Calculated properties

Zr$_{4}$CrN$_{5}$ (space group R$\bar{3}$m, #166) (+2.4% uniaxial strain along [0001]) was studied in TASK, where its magnetic moment per atom equals 0.23 μB/atom.

Within BEEF-vdW, Fe2AlGe (space group Fmm2) (spins ferromagnetic) (remark: doubtful: it includes the strain energy of another functional's geometry) is found to have an E$_{form}$ of -0.18 eV/atom.

Within HSE12s, Y$_{2}$CoPdC (space group P4/mmm, #123) (+2% biaxial strain in the (001) plane) is found to have a calculated E$_{gap}$ of 0.00 eV.

Within GW (G0W0@r²SCAN), Mg3CdPbSeTe4 (space group Cm) (on the lattice of Mg3CdHgSeTe4) is found to have a calculated E$_{gap}$ of 2.31 eV.